First-principles data

C18H12N4 (P-1, #2), +1.5% (001) biaxial strain by r2SCAN+D3(BJ) => mean electron effective mass 1.38 electron masses
rhombohedral perovskite BiAlO3, +2.4% [11-20] uniaxial strain by MS2 => mean electron effective mass 0.35 electron masses
stannous oxide (Pmn21, #31), shear strain of +5.4% between the [001] and [010] directions by HSE06+D3(BJ) (remark: doubtful: the differences between the cells may be largely numerical noise or rounding) => mean electron effective mass 0.34 electron masses
perfluoropentacene (P21/c, #14), -3% (010) biaxial strain by HSE12 => mean electron effective mass 2.68 electron masses
YHCl2 (P63/mmc, #194), -0.5% [1-100] uniaxial strain by rVV10 => mean electron effective mass 0.80 electron masses
magnesium yttrium oxide (MgY2O4) (Cmce, #64) by HSE06 (remark: doubtful: the result may have an error that comes from the set-up or the analysis) => mean electron effective mass 0.66 electron masses
CdHg3Mg4S2Se6 (Cm, #8) by r2SCAN => mean electron effective mass 0.11 electron masses
Na2UO4 (Pbam), +3% shear strain between [010] and [100] by LDA (remark: doubtful) => mean electron effective mass 8.04 electron masses
Mg4S2I3Br (Cm) by r2SCAN+D3(BJ)-ATM (remark: doubtful) => mean electron effective mass 0.44 electron masses
rubidium thallium scandium selenide (RbTlSc2Se4) (P-6m2, #187) by r2SCAN => mean electron effective mass 0.84 electron masses
2H-tungsten diselenide, shear strain of +1.12% between the [11-20] and [1-100] directions by LDA (remark: doubtful) => mean electron effective mass 0.50 electron masses
K5AgO2Se (P4/mmm, #123), -2% [001] uniaxial strain by PBEsol+D3 => mean electron effective mass 0.47 electron masses
yttrium hafnium zirconium oxide (Y4Hf3Zr3O18) (Cm, #8), at 7.5 gigapascals by BEEF-vdW (remark: doubtful) => mean electron effective mass 0.98 electron masses
barium bismuth oxide (Ba2Bi2O5) (P21/c, #14), +0.75% [010] uniaxial strain by PBEsol => mean electron effective mass 0.59 electron masses
orthorhombic GeS (Pnma), +3.6% shear strain between [100] and [010] by r2SCAN+rVV10 => mean electron effective mass 0.29 electron masses
cesium beryllium arsenide (CsBe4As3) (P4/mmm, #123), +1.5% [001] uniaxial strain by GLLB-SC => mean electron effective mass 0.38 electron masses